Computed values

CsGaS2-mC16 [C2/c] by r²SCAN+rVV10 -> upper limit of the phonon spectrum 397 cm⁻¹, mean phonon frequency 173 cm⁻¹, Debye temperature Θ_D based on the mean phonon frequency ⟨ω⟩ 332 K, largest phonon band gap 61 cm⁻¹, vibrational energy at 0 K 32.2 meV per atom, specific heat c_v at 298 K 0.345 J/(g K)